At the transition-state theory on r²SCAN+rVV10 level, the reaction [C3H3N2]* + Ru(tmm)(CO)3 → [C3H3N2]Ru(tmm)(CO)2* + CO (Ru(tmm)(CO)3 = tricarbonyl(trimethylenemethane)ruthenium) at a full inhibitor layer of imidazole (bound by imidazole → C3H3N2* + ½ H2; 4.4 per nm²), less one molecule per cell, on bare Ru(0001) (1.57 nm² cell, gas at 10 Pa) (remark: not checked against measurements; from a constrained structure, not a true saddle; other bonds change too; the top may be a constrained point on the way into the layer; with estimated vibrations) shows a log10 of the prefactor of the reaction from the adsorbed state in s⁻¹ (250 °C) of 12.5 and a log10 of the rate constant of the reaction from the adsorbed state in s⁻¹ (250 °C) of -5.1.